Calculations on Pd16AgAu in C2/m with PET-MAD-S 1.6 (machine-learned potential) yield a polycrystalline shear modulus in the Voigt-Reuss-Hill approximation of 38.53 GPa, an isotropic Young's modulus in the Voigt–Reuss–Hill (VRH) scheme of 107.0 GPa, a highest Γ-point phonon frequency of the simulation cell of 211.9 1/cm, an enthalpy of mixing ΔH_mix from the I4/mmm end members Pd8Au and Pd8Ag of 0.117 meV/atom, a polycrystalline Poisson's ratio ν (Hill average) of 0.389 and a polycrystalline longitudinal elastic wave velocity vl of 4.171 km s⁻¹. Calculations on Co2MgSc in Cmcm with MACE-MPA-0 (machine-learned potential) yield a polycrystalline shear modulus in the Voigt-Reuss-Hill approximation of 48.04 GPa, an isotropic Young's modulus in the Voigt–Reuss–Hill (VRH) scheme of 125.0 GPa, a highest Γ-point phonon frequency of the simulation cell of 300.9 1/cm, a polycrystalline Poisson's ratio ν (Hill average) of 0.301, a polycrystalline longitudinal elastic wave velocity vl of 5.637 km s⁻¹ and an isotropic aggregate VS of 3.007 km s⁻¹. Calculations on Co3FePd2 in P3m1 with PET-OMat-S (machine-learned potential) yield a polycrystalline shear modulus in the Voigt-Reuss-Hill approximation of 59.91 GPa, an isotropic Young's modulus in the Voigt–Reuss–Hill (VRH) scheme of 158.6 GPa, an elastic stiffness c11 of 237.8 GPa, an elastic stiffness c12 of 111.4 GPa, an elastic stiffness c13 of 91.66 GPa and an elastic stiffness c33 of 281.5 GPa. With PET-OMat-S (machine-learned potential), we obtain for Au6Rh2Ti in Immm a polycrystalline shear modulus in the Voigt-Reuss-Hill approximation of 40.41 GPa, an isotropic Young's modulus in the Voigt–Reuss–Hill (VRH) scheme of 111.2 GPa, a highest Γ-point phonon frequency of the simulation cell of 183.0 1/cm, a polycrystalline Poisson's ratio ν (Hill average) of 0.376, a polycrystalline longitudinal elastic wave velocity vl of 3.579 km s⁻¹ and an isotropic aggregate VS of 1.597 km s⁻¹. With MACE-MPA-0 (machine-learned potential), we obtain for VMoIr6 in P-6m2 a polycrystalline shear modulus in the Voigt-Reuss-Hill approximation of 202.8 GPa, an isotropic Young's modulus in the Voigt–Reuss–Hill (VRH) scheme of 514.1 GPa, an elastic stiffness c11 of 698.2 GPa, an elastic stiffness c12 of 228.5 GPa, an elastic stiffness c13 of 218.6 GPa and an elastic stiffness c33 of 598.4 GPa. Calculations on ordered NiGe0.25Si0.75 in Pmn21 with SevenNet-l3i5 (machine-learned potential) yield a polycrystalline shear modulus in the Voigt-Reuss-Hill approximation of 51.58 GPa, an isotropic Young's modulus in the Voigt–Reuss–Hill (VRH) scheme of 140.8 GPa, a polycrystalline Poisson's ratio ν (Hill average) of 0.364, a polycrystalline longitudinal elastic wave velocity vl of 6.101 km s⁻¹, an isotropic aggregate VS of 2.817 km s⁻¹ and a Debye temperature derived from elastic moduli of 407.0 K. With PET-MAD-S 1.6 (machine-learned potential), we obtain for Mg2La3In4 in C2/m a polycrystalline shear modulus in the Voigt-Reuss-Hill approximation of 34.40 GPa, an isotropic Young's modulus in the Voigt–Reuss–Hill (VRH) scheme of 83.92 GPa, a polycrystalline Poisson's ratio ν (Hill average) of 0.220, a polycrystalline longitudinal elastic wave velocity vl of 3.963 km s⁻¹, an isotropic aggregate VS of 2.375 km s⁻¹ and a Debye temperature derived from elastic moduli of 257.7 K. Calculations on BaCaPt in P4/nmm with MACE-MPA-0 (machine-learned potential) yield a polycrystalline shear modulus in the Voigt-Reuss-Hill approximation of 11.08 GPa, an isotropic Young's modulus in the Voigt–Reuss–Hill (VRH) scheme of 29.96 GPa, an elastic stiffness c11 of 52.38 GPa, an elastic stiffness c12 of 19.80 GPa, an elastic stiffness c13 of 31.49 GPa and an elastic stiffness c33 of 34.95 GPa. With PET-MAD-S 1.6 (machine-learned potential), we obtain for In2SbSe in C2/m a polycrystalline shear modulus in the Voigt-Reuss-Hill approximation of 30.23 GPa, an isotropic Young's modulus in the Voigt–Reuss–Hill (VRH) scheme of 76.46 GPa, a polycrystalline Poisson's ratio ν (Hill average) of 0.265, a polycrystalline longitudinal elastic wave velocity vl of 3.741 km s⁻¹, an isotropic aggregate VS of 2.116 km s⁻¹ and a Debye temperature derived from elastic moduli of 235.1 K. With Stillinger-Weber (force field), we obtain for Cd5SSe3Te2Zn in Pm a polycrystalline shear modulus in the Voigt-Reuss-Hill approximation of 28.01 GPa, an isotropic Young's modulus in the Voigt–Reuss–Hill (VRH) scheme of 71.45 GPa, a highest Γ-point phonon frequency of the simulation cell of 358.4 1/cm, an enthalpy of mixing ΔH_mix from the Pm end members ZnCd5Se3Te3 and ZnCd5Se3S3 of 1.412 meV/atom, a polycrystalline Poisson's ratio ν (Hill average) of 0.276 and a polycrystalline longitudinal elastic wave velocity vl of 4.004 km s⁻¹. With MEAM (force field), we obtain for Co3Fe2Mn2 in I4/mmm a polycrystalline shear modulus in the Voigt-Reuss-Hill approximation of 69.42 GPa, an isotropic Young's modulus in the Voigt–Reuss–Hill (VRH) scheme of 184.2 GPa, an elastic stiffness c11 of 219.0 GPa, an elastic stiffness c12 of 150.8 GPa, an elastic stiffness c13 of 160.1 GPa and an elastic stiffness c33 of 216.8 GPa. With GFN1-xTB (tight binding), we obtain for CGeSi8 in Cm a polycrystalline shear modulus in the Voigt-Reuss-Hill approximation of 49.15 GPa, an isotropic Young's modulus in the Voigt–Reuss–Hill (VRH) scheme of 125.4 GPa, a polycrystalline Poisson's ratio ν (Hill average) of 0.276 and a Vickers hardness (empirical model) of 7.421 GPa. With MACE-MPA-0 (machine-learned potential), we obtain for Co2Cu3Pt3 in R3m a polycrystalline shear modulus in the Voigt-Reuss-Hill approximation of 65.85 GPa, an isotropic Young's modulus in the Voigt–Reuss–Hill (VRH) scheme of 176.9 GPa, an elastic stiffness c11 of 326.1 GPa, an elastic stiffness c12 of 147.3 GPa, an elastic stiffness c13 of 118.5 GPa and an elastic stiffness c33 of 281.0 GPa. With DFT-PBEsol, we obtain for ordered AlSb0.75P0.25 in P-43m a polycrystalline shear modulus in the Voigt-Reuss-Hill approximation of 31.85 GPa, an isotropic Young's modulus in the Voigt–Reuss–Hill (VRH) scheme of 81.21 GPa, a highest Γ-point phonon frequency of the simulation cell of 362.9 1/cm, an enthalpy of mixing ΔH_mix from the F-43m end members AlP and AlSb of 47.25 meV/atom, a polycrystalline Poisson's ratio ν (Hill average) of 0.275 and a Vickers hardness (empirical model) of 4.809 GPa. With DFT-PBEsol, we obtain for Rb3RhH6 in Fm-3m a polycrystalline shear modulus in the Voigt-Reuss-Hill approximation of 15.39 GPa, an isotropic Young's modulus in the Voigt–Reuss–Hill (VRH) scheme of 38.43 GPa, an elastic stiffness c11 of 52.50 GPa, an elastic stiffness c12 of 11.91 GPa and an elastic stiffness c44 of 12.78 GPa. With MACE-MPA-0 (machine-learned potential), we obtain for α-lead dioxide a polycrystalline shear modulus in the Voigt-Reuss-Hill approximation of 43.04 GPa, an isotropic Young's modulus in the Voigt–Reuss–Hill (VRH) scheme of 112.9 GPa, a polycrystalline Poisson's ratio ν (Hill average) of 0.312, a polycrystalline longitudinal elastic wave velocity vl of 4.138 km s⁻¹, an isotropic aggregate VS of 2.163 km s⁻¹ and a Debye temperature derived from elastic moduli of 296.2 K. With DFT-r2SCAN, we obtain for Br2Cl2Fr3K in Cmmm a polycrystalline shear modulus in the Voigt-Reuss-Hill approximation of 5.88 GPa, an isotropic Young's modulus in the Voigt–Reuss–Hill (VRH) scheme of 15.37 GPa, an enthalpy of mixing ΔH_mix from the Cmmm end members Fr3KBr4 and Fr3KCl4 of 1.324 meV/atom, a polycrystalline Poisson's ratio ν (Hill average) of 0.308, a polycrystalline longitudinal elastic wave velocity vl of 2.209 km s⁻¹ and an isotropic aggregate VS of 1.164 km s⁻¹. Calculations on FeK2O6Ru in R3m with PET-OMat-S (machine-learned potential) yield a polycrystalline shear modulus in the Voigt-Reuss-Hill approximation of 26.88 GPa, an isotropic Young's modulus in the Voigt–Reuss–Hill (VRH) scheme of 69.62 GPa, a highest Γ-point phonon frequency of the simulation cell of 681.0 1/cm, a polycrystalline Poisson's ratio ν (Hill average) of 0.295, a polycrystalline longitudinal elastic wave velocity vl of 4.996 km s⁻¹ and an isotropic aggregate VS of 2.695 km s⁻¹. With PET-OMat-S (machine-learned potential), we obtain for Au6RhZr2 in C2/m a polycrystalline shear modulus in the Voigt-Reuss-Hill approximation of 42.47 GPa, an isotropic Young's modulus in the Voigt–Reuss–Hill (VRH) scheme of 115.9 GPa, a polycrystalline Poisson's ratio ν (Hill average) of 0.365, a polycrystalline longitudinal elastic wave velocity vl of 3.662 km s⁻¹, an isotropic aggregate VS of 1.688 km s⁻¹ and a Debye temperature derived from elastic moduli of 215.4 K. Calculations on Fe7InN2 in Fm-3m with SevenNet-l3i5 (machine-learned potential) yield a polycrystalline shear modulus in the Voigt-Reuss-Hill approximation of 59.28 GPa, an isotropic Young's modulus in the Voigt–Reuss–Hill (VRH) scheme of 165.2 GPa, an elastic stiffness c11 of 352.6 GPa, an elastic stiffness c12 of 210.5 GPa, an elastic stiffness c44 of 52.52 GPa and a polycrystalline Poisson's ratio ν (Hill average) of 0.393. With PET-MAD-S 1.6 (machine-learned potential), we obtain for AgAuBaMg in R3m a polycrystalline shear modulus in the Voigt-Reuss-Hill approximation of 18.91 GPa, an isotropic Young's modulus in the Voigt–Reuss–Hill (VRH) scheme of 49.23 GPa, an elastic stiffness c11 of 75.80 GPa, an elastic stiffness c12 of 33.42 GPa, an elastic stiffness c13 of 24.68 GPa and an elastic stiffness c33 of 60.14 GPa. With DFT-PBEsol, we obtain for KGeF2Cl in P21/m a polycrystalline shear modulus in the Voigt-Reuss-Hill approximation of 5.77 GPa, an isotropic Young's modulus in the Voigt–Reuss–Hill (VRH) scheme of 14.78 GPa, a polycrystalline Poisson's ratio ν (Hill average) of 0.281, a polycrystalline longitudinal elastic wave velocity vl of 2.583 km s⁻¹ and an isotropic aggregate VS of 1.425 km s⁻¹. Calculations on AlHf2Zr3 in Amm2 with PET-OMAD-S (machine-learned potential) yield a polycrystalline shear modulus in the Voigt-Reuss-Hill approximation of 49.27 GPa, an isotropic Young's modulus in the Voigt–Reuss–Hill (VRH) scheme of 126.7 GPa, a highest Γ-point phonon frequency of the simulation cell of 257.4 1/cm, an enthalpy of mixing ΔH_mix from the P-62m end members Hf5Al and Zr5Al of -6.179 meV/atom, a polycrystalline Poisson's ratio ν (Hill average) of 0.285 and a polycrystalline longitudinal elastic wave velocity vl of 4.350 km s⁻¹. With PET-MAD-S 1.6 (machine-learned potential), we obtain for CMo5N5Nb in Pm a polycrystalline shear modulus in the Voigt-Reuss-Hill approximation of 124.1 GPa, an isotropic Young's modulus in the Voigt–Reuss–Hill (VRH) scheme of 319.8 GPa, a highest Γ-point phonon frequency of the simulation cell of 550.1 1/cm, a polycrystalline Poisson's ratio ν (Hill average) of 0.289, a polycrystalline longitudinal elastic wave velocity vl of 6.895 km s⁻¹ and an isotropic aggregate VS of 3.757 km s⁻¹. Calculations on ordered NbW0.2Mo0.8 in P4/mmm with PET-OMAD-S (machine-learned potential) yield a polycrystalline shear modulus in the Voigt-Reuss-Hill approximation of 58.24 GPa, an isotropic Young's modulus in the Voigt–Reuss–Hill (VRH) scheme of 159.6 GPa, an elastic stiffness c11 of 317.5 GPa, an elastic stiffness c12 of 147.8 GPa, an elastic stiffness c13 of 147.8 GPa and an elastic stiffness c33 of 319.6 GPa. With PET-OMat-S+D3(BJ) (machine-learned potential), we obtain for Ga2Se2Te in P1 a polycrystalline shear modulus in the Voigt-Reuss-Hill approximation of 21.26 GPa, an isotropic Young's modulus in the Voigt–Reuss–Hill (VRH) scheme of 52.31 GPa, a highest Γ-point phonon frequency of the simulation cell of 269.4 1/cm, an enthalpy of mixing ΔH_mix from the Cc end members Ga2Se3 and Ga2Te3 of 7.601 meV/atom, a polycrystalline Poisson's ratio ν (Hill average) of 0.230 and a polycrystalline longitudinal elastic wave velocity vl of 3.387 km s⁻¹. Calculations on CuInSSe in Cc with PET-OMat-S (machine-learned potential) yield a polycrystalline shear modulus in the Voigt-Reuss-Hill approximation of 22.79 GPa, an isotropic Young's modulus in the Voigt–Reuss–Hill (VRH) scheme of 60.50 GPa, a highest Γ-point phonon frequency of the simulation cell of 285.4 1/cm, an enthalpy of mixing ΔH_mix from the I-42d end members CuInSe2 and CuInS2 of 2.136 meV/atom, a polycrystalline Poisson's ratio ν (Hill average) of 0.327 and a polycrystalline longitudinal elastic wave velocity vl of 4.164 km s⁻¹. With PET-OMat-S (machine-learned potential), we obtain for RuV7 in I4/mmm a polycrystalline shear modulus in the Voigt-Reuss-Hill approximation of 48.88 GPa, an isotropic Young's modulus in the Voigt–Reuss–Hill (VRH) scheme of 135.3 GPa, an elastic stiffness c11 of 255.8 GPa, an elastic stiffness c12 of 194.2 GPa, an elastic stiffness c13 of 137.9 GPa and an elastic stiffness c33 of 308.9 GPa. Calculations on CrRhPt4 in Cm with PET-OMat-S (machine-learned potential) yield a polycrystalline shear modulus in the Voigt-Reuss-Hill approximation of 73.31 GPa, an isotropic Young's modulus in the Voigt–Reuss–Hill (VRH) scheme of 197.3 GPa, a highest Γ-point phonon frequency of the simulation cell of 232.2 1/cm, a polycrystalline Poisson's ratio ν (Hill average) of 0.346, a polycrystalline longitudinal elastic wave velocity vl of 4.221 km s⁻¹ and an isotropic aggregate VS of 2.049 km s⁻¹. Calculations on Bi2SSc6Se11 in Pm with PET-OMat-S (machine-learned potential) yield a polycrystalline shear modulus in the Voigt-Reuss-Hill approximation of 23.34 GPa, an isotropic Young's modulus in the Voigt–Reuss–Hill (VRH) scheme of 60.97 GPa, a highest Γ-point phonon frequency of the simulation cell of 281.6 1/cm, an enthalpy of mixing ΔH_mix from the P21/m end members Sc3BiS6 and Sc3BiSe6 of -2.670 meV/atom, a polycrystalline Poisson's ratio ν (Hill average) of 0.306 and a polycrystalline longitudinal elastic wave velocity vl of 3.919 km s⁻¹. With PET-OMAD-S (machine-learned potential), we obtain for AgGa2In2Li2NaS8 in C2 a polycrystalline shear modulus in the Voigt-Reuss-Hill approximation of 15.15 GPa, an isotropic Young's modulus in the Voigt–Reuss–Hill (VRH) scheme of 40.84 GPa, a highest Γ-point phonon frequency of the simulation cell of 350.3 1/cm, an enthalpy of mixing ΔH_mix from the I-4 end members NaLiInGaS4 and LiAgInGaS4 of 3.296 meV/atom, a polycrystalline Poisson's ratio ν (Hill average) of 0.347 and a polycrystalline longitudinal elastic wave velocity vl of 4.263 km s⁻¹. With DFT-PBEsol, we obtain for CsIn3K in I4/mmm a polycrystalline shear modulus in the Voigt-Reuss-Hill approximation of 9.10 GPa, an isotropic Young's modulus in the Voigt–Reuss–Hill (VRH) scheme of 23.50 GPa, an elastic stiffness c11 of 49.80 GPa, an elastic stiffness c12 of 6.41 GPa, an elastic stiffness c13 of 7.26 GPa and an elastic stiffness c33 of 30.70 GPa.